DFT results

RPBE run on interfacial diffusion of Zn at the Cu(111)/TaN(0001) coincidence interface with N-terminated WC-type TaN, 4:3 coincidence cell, rotation angle 30°, TaN strained by -0.6% and -0.6% (remark: the same calculation in r2SCAN missed its lab check; an idealized interface) finished: relative energy of substitutional Zn, referenced to the most stable Zn state there = 0.00 eV, energy of the Zn_Cu–v_Cu pair above the most favourable Zn configuration there = 0.13 eV
DFT-PBEsol run on diffusion of Zn along the (10-12)[1-210] symmetric tilt GB in hcp Ru (remark: the same calculation in r2SCAN missed its lab check) finished: relative energy of substitutional Zn, referenced to the most stable Zn state there = 0.00 eV, energy of the Zn_Ru–v_Ru pair above the most favourable Zn configuration there = 1.45 eV, excess energy of interstitial or interstitialcy Zn over the most favorable Zn state there = 3.88 eV